Calculated properties

crystal; case; functional; remark; result
adsorbed cyclo-CH2CH2CH2CH2CH2 on the Si-terminated (210) surface of TiSi (indexed with b < c < a); -; r2SCAN+rVV10//rev-vdW-DF2; the same calculation in rev-vdW-DF2 missed its lab check; "E_ads (negative if bound) -0.56 eV; formation energy w.r.t. CH4(g) + H2(g) 3.37 eV"
dissociative electron ionisation of an isolated BOBr molecule into BO⁺, atomic bromine and 2 outgoing electrons; -; ωB97M-V//ωB97X-D3(BJ); not checked against measurements; thermodynamic threshold (T = 0 K) 17.39 eV
bare Ru(0001) surface; "reaction HfCp(NMe2)3 → Hf(C5H5)(NMe2)2* + NMe2* (HfCp(NMe2)3 = (cyclopentadienyl)tris(dimethylamido)hafnium) at a full inhibitor layer of acetylacetone (enol) (bound by Hacac → C5H7O2* + ½ H2; 2.5 per nm²), 1.57 nm² cell"; r2SCAN+rVV10; "not checked against measurements; an unconfirmed saddle; the inhibitors move aside, over an unknown barrier"; "ΔETS (vs. separated reactants) 1.66 eV; ΔE‡ (from the adsorbed state) 2.69 eV; transition-state destabilization by the inhibitor (positive if raised), inhibited minus uninhibited surface at their respective best sites 4.15 eV"
one Ne atom on free-standing pristine monolayer 1H-WSe2; -; rev-vdW-DF2 on r2SCAN+rVV10 geometries; "r2SCAN+rVV10 missed its lab check on the few such cases measured; partly strain, at r2SCAN+rVV10's lattice constant"; "saddle-point energy for passage through the sheet, referenced to the gas phase 7.48 eV; energy barrier Eb for crossing the membrane from the physisorption well 7.53 eV; energy barrier from the in-pore well to the highest point of the permeation path 0.23 eV"